DFT results

At the DFT (r2SCAN) level, Zn on C's site in C in Fd-3m (charge +1, 3 unpaired electrons) shows an isotropic on-site force constant of Zn of 29.8 eV/Å².
At the hybrid DFT (HSE06) level, a zinc interstitial defect (Zn_i) in 4H-silicon carbide (4H polytype, charge +2) shows an on-site force constant of Zn along the softest direction of 21.9 eV/Å², a Zn self-force constant in the principal direction of intermediate stiffness of 21.9 eV/Å² and a largest eigenvalue of the on-site force-constant matrix of Zn of 22.3 eV/Å².
At the DFT (r2SCAN) level, zinc on the gallium site (ZnGa) in wurtzite gallium nitride (charge -1) shows an on-site force constant of Zn along the softest direction of 11.1 eV/Å², a Zn self-force constant in the principal direction of intermediate stiffness of 11.4 eV/Å² and a largest eigenvalue of the on-site force-constant matrix of Zn of 11.4 eV/Å².
According to DFT (PBEsol), interstitial Zn in wurtzite AlN in P63mc (charge +2) has an on-site force constant of Zn along the softest direction of 9.0 eV/Å², a Zn self-force constant in the principal direction of intermediate stiffness of 9.3 eV/Å² and a largest eigenvalue of the on-site force-constant matrix of Zn of 22.1 eV/Å².
At the DFT (PBEsol) level, zinc-blende ZnSe shows an isotropic on-site force constant of Zn of 6.3 eV/Å².
According to hybrid DFT (HSE06), zinc on the germanium site (ZnGe) in zinc-blende Ge0.5Si0.5 in F-43m (ordered model, charge -2) has an isotropic on-site force constant of Zn of 9.4 eV/Å².
At the hybrid DFT (HSE06) level, Zn on Si's site in β-Si3N4 in P63/m (charge -2) (remark: its small supercell probably lowers the symmetry) shows an on-site force constant of Zn along the softest direction of 13.8 eV/Å², a Zn self-force constant in the principal direction of intermediate stiffness of 15.6 eV/Å² and a largest eigenvalue of the on-site force-constant matrix of Zn of 18.6 eV/Å².